Calculated properties

1. ZnCrVO₄ (space group Imma, #74): r2SCAN+U mean electron mass 4.40 m_e
2. C₁₀H₁₅N₃O₅ (space group P2₁, #4): r2SCAN+rVV10 shifted to the HSE06 gap onset of direct absorption at 1 per μm 4.89 eV, calculated onset above band gap 0.16 eV, onset of direct absorption at 10 per μm 4.89 eV, direct absorption at 589 nm 0.00 per μm, efficiency of an ideal solar cell 0.5 μm thick by direct absorption 0.0 %
3. Nb₂Ru₃Ga (space group P4/mmm, #123): DFT-r2SCAN energy of formation -0.4 eV/atom
4. NaMgScCl6 (space group P-31c): DFT-HSE06 calculated band gap 5.5 eV
5. NbVCr (space group Imma, #74): DFT-r2SCAN mean interband ε2 from 800 to 2500 nm 38
6. NiSnF₄ (space group P-1, #2): r2SCAN+U field gradient Vzz (Sn) -18.5 ×10²¹ V/m², field gradient's asymmetry (Sn) 0.27
7. ordered Ba₀.₅Ca₀.₅CO₃ (space group C2/c, #15): DFT-r2SCAN mean Bader charge (Ba) 1.68 e, mean Bader charge (Ca) 1.68 e, mean Bader charge (C) 2.34 e, mean Bader charge (O) -1.34 e
8. La₄Rh₄O₁₁ (space group Pm, #6): DFT-r2SCAN net moment 0.0 μB/atom